{"formula": "Al2S6Zn3", "sg": "R3", "xc": "the Wannier-Mott model (on r2SCAN's masses and permittivity)", "remark": "by the Wannier-Mott model", "binding energy of the lowest singlet exciton on G0W0's levels [eV]": 0.1192}